formula & symmetry & theory & result \\
\hline
Mg4Rh2In3 & C2/m & r²SCAN & Bader volume averaged over Mg sites 6.8 Å^3; Bader volume averaged over Rh sites 30.6 Å^3; Bader volume averaged over In sites 29.3 Å^3 \\
C10H12F2O2S & P21 & r2SCAN+rVV10 & second-order elastic constant C44 10.1 GPa; second-order elastic constant C55 6.9 GPa; second-order elastic constant C66 7.1 GPa; second-order elastic constant C15 2.7 GPa; second-order elastic constant C25 -0.7 GPa; second-order elastic constant C35 6.0 GPa \\